First-principles data

DFT (r2SCAN) gives an ordered alloy with tin at a site fraction x = 1/8 on the silicon sublattice of Si (Fd-3m) (neutral Si7Sn supercell, space group P-43m, uniaxial tension along [111], all other stress components relaxed) an ε_trans along [1-10] at ε_axial = +1% of -0.2 %, an ε_trans along [1-10] at ε_axial = +2.5% of -0.4 %, an ε_trans along [1-10] at ε_axial = +5% of -0.8 %, an ε_trans along [1-10] at ε_axial = +7.5% of -1.1 %, an ε_trans along [1-10] at ε_axial = +10% of -1.3 % and an ε_trans along [1-10] at ε_axial = +12.5% of -1.5 %.